Computed values

When gaseous GeMe2 (name: dimethylgermanium) is calculated with G0W0@ωB97X-D3(BJ)//ωB97X-D3(BJ) (remark: not checked against measurements; a structure keeps a stray imaginary mode), the E_B of occupied level 6 (numbered from the HOMO, degenerate levels grouped) is 21.8 eV and the E_B of occupied level 7 (numbered from the HOMO, degenerate levels grouped) is 22.6 eV.